Compound	Symmetry	System	Method	Remark	Result
LiSeAsS	Cm	arsenic-site germanium, 1 in 8	LDA	doubtful: it includes the strain energy of another functional's geometry	energy of substitution -0.11 eV
BaMg2Au	R3m	(11-20) surface, 9.6 Å film	PBEsol	-	surface energy per unit area 0.65 J/m2